gaseous P(OMe), name: methoxophosphorus by binary-encounter-Bethe (BEB) theory on G0W0 levels//ωB97X-D3(BJ) (remark: not checked against measurements) => total EI cross section (70 eV) 8.32 Å², total EI cross section (100 eV) 8.05 Å², total EI cross section (200 eV) 6.35 Å², total EI cross section (500 eV) 3.71 Å², total EI cross section (1000 eV) 2.25 Å²
Sb in place of one Si atom 2.3 Å below the Mo/Si-terminated tetragonal MoSi2(110) surface by BEEF-vdW on rescaled rev-vdW-DF2 geometries (remark: the same calculation in rev-vdW-DF2 missed its lab check on pure metals) => Sb-on-Si defect formation energy E_f (chemical potentials: gas-phase SbH3 − 3/2 H2 for Sb, elemental solid for Si) 0.85 eV, seg. energy (ref. like site at depth 4.5 Å, negative favors this site) -0.01 eV
MgAl2O4 spinel (Fd-3m), Rh on Mg's site by G₀W₀@r²SCAN + r²SCAN relaxation energies (remark: less sure for a partly filled d or f shell; an unsure finite-size correction; the host's gap may be too narrow; not converged with the cell's size; not checked against measurements) => trap level Et − Ev (+2/+3) 1.20 eV
surface reaction HCOOH_ads → HCOO_ads + H_ads on Mo(110) with 2.7 × 10¹⁴ cm⁻² of preadsorbed N(CH3)2, 1.12 nm² cell by RPBE//rev-vdW-DF2 (remark: not checked against measurements) => ΔE of reaction with adsorbates at infinite separation -1.41 eV
a-Al2O3 on a-InGaZn4O7, added O atom (bonded to 3 In at 2.06 to 2.13 Å; 2.2 Å into the amorphous InGaZn4O7 from the interface) at interstitial O (charge -2; 2.2 Å into the amorphous InGaZn4O7 from the interface) in a stack by r²SCAN ΔSCF on HSE06 geometries (remark: atoms' shifts narrowly missed their lab check; one small model of the interface; includes a wider rearrangement of the stack) => O 1s XPS peak shift toward higher binding energy from the average position inside the amorphous InGaZn4O7 before the defect is introduced -1.11 eV
α-cristobalite SiO2(101) with 2.4 OSiMe3 and 2.4 OH per nm², one impact of a neutral 50 eV Ar atom, incident along the normal, on a line that passes 1.79 Å from H 0.4 Å above the top and 1.19 Å from H 0.1 Å below the top, slab at 0 K, depths below the host's highest atom, negative above it by r²SCAN molecular dynamics (remark: one trajectory, not a mean) => distance of the incident particle from the nearest target atom 26.5 fs into the simulation 2.14 Å, distance of the incident particle from the nearest target atom 30.9 fs into the simulation 2.33 Å, distance of the incident particle from the nearest target atom 43.6 fs into the simulation 1.52 Å, distance of the incident particle from the nearest target atom 50.5 fs into the simulation 1.83 Å, distance of the incident particle from the nearest target atom 138.5 fs into the simulation 2.62 Å, distance of the incident particle from the nearest target atom 260.4 fs into the simulation 2.94 Å
wurtzite GaN (P63mc), Si on Ga's site next to Zn on Ga's site, charge 0 by r²SCAN => q_Bader(N) for one atom 1.1 Å from the defect center -1.88 e, 2-atom average of the N net atomic charge (Bader) at 2.4 Å from the defect center -1.85 e, 2-atom average of the N net atomic charge (Bader) at 2.6 Å from the defect center -1.60 e, 4-atom average of the Ga net atomic charge (Bader) at 2.7 Å from the defect center 1.62 e, q_Bader(N) for one atom 3.2 Å from the defect center -1.85 e, q_Bader(N) for one atom 3.4 Å from the defect center -1.60 e
dissociation of adsorbed N2O into adsorbed N2 and O on Rh(111) with 1.9 preadsorbed Cp ligands per nm², 1.57 nm² cell by rev-vdW-DF2 => d(N–O) at the transition state for the bond being cleaved 1.55 Å, magnitude of the imaginary frequency at the transition state in the rigid-slab approximation 469 1/cm, net QTAIM charge on the adsorbate in the transition state -0.84 e, ΔE_ZPE‡ for the forward reaction -0.04 eV
NiCl2(10-14) with a single NiCl2 unit added, reaction NiH* + Cl* + H2(g) → NiH2* + HCl(g) at the added Ni atom (originally bonded to 4 Cl), 1.44 nm² cell by HSE06-D3(BJ)//r²SCAN+rVV10 (remark: not checked against measurements; a state may be metastable; another spin state is close in energy; its electronic state is in doubt) => ligand uptake energy (negative = exothermic) 0.79 eV
baddeleyite-type hafnia, lithium–lanthanum defect pair (Li_i–La_Hf), charge +2, spin 1, about C1 symmetry, nucleus: Li with 5 O at 1.80 to 2.26 Å and 3 Hf at 2.51 to 2.78 Å, part of the defect, 2.03 Å from the atom with the most spin by HSE => l = 1 component of the spin population in the atom's PAW sphere -0.001 electrons
the gas-phase oxidative addition RhCl3 + PH3 → RhH(PH2)Cl3 by transition-state theory with Eckart tunneling on r²SCAN-D4//ωB97X-D3(BJ) (remark: the same calculation in ωB97M-V missed its lab check on rates; a ground state's spin is unsure; spin-contaminated; a lower saddle may exist; overstated, as the saddle lies below the reactants; may be far slower at low pressure; the pair may be trapped as a complex) => log10 of the high-pressure-limit rate constant (cm³ molecule⁻¹ s⁻¹) at 100 °C -9.4, log10 of the high-pressure-limit rate constant (cm³ molecule⁻¹ s⁻¹) at 200 °C -9.4, log10 of the high-pressure-limit rate constant (cm³ molecule⁻¹ s⁻¹) at 300 °C -9.4, log10 of the high-pressure-limit rate constant (cm³ molecule⁻¹ s⁻¹) at 400 °C -9.6
Zn_Al near the a-Al2O3/a-In3GaZn2O8 interface, 0.3 Å into the amorphous In3GaZn2O8 from interface 1, at a site bonded to 5 O by HSE (remark: one site in one model; involves a charge at which the stack's own anions bond to each other; not converged with the cell's size; this method missed its lab check) => ε(+1/-1) − E_VBM, a-In3GaZn2O8 1.07 eV, trap depth below the conduction band of amorphous In3GaZn2O8, +1/-1 transition 1.20 eV, ε(+1/-1) − E_VBM, a-Al2O3 0.90 eV, trap depth below the conduction band of amorphous Al2O3, +1/-1 transition 4.54 eV